the pre-reaction complex for the gas-phase abstraction reaction ZrCl₄ + CH₃ → ZrCl₃ + CH₃Cl (2S+1 = 2) was studied in PW6B95-D3(BJ)//ωB97X-D3(BJ) (remark: not checked against measurements), where its H − H(separated reactants) at 298 K equals -19.6 kJ/mol. the reactant complex of the gas-phase oxidative addition NbCp(CO)3 + HCl → NbHCpCl(CO)3 (spin multiplicity 1) was studied in PBE0-D3(BJ)//ωB97X-D3(BJ) (remark: not checked against measurements), where its H − H(separated reactants) at 298 K equals -54.1 kJ/mol. Within r²SCAN-D4//ωB97X-D3(BJ), the product complex for the gas-phase abstraction reaction NbF₅ + SiCl₃ → NbF₄ + SiCl₃F (2S+1 = 2) (remark: not checked against measurements) is found to have a H − H(separated reactants) at 298 K of -107.7 kJ/mol. the product complex for the gas-phase abstraction reaction NiCl₂ + SiH₃ → NiCl + SiH₃Cl (2S+1 = 2) was studied in PBE0-D3(BJ)//ωB97X-D3(BJ) (remark: not checked against measurements), where its H − H(separated reactants) at 298 K equals -205.8 kJ/mol.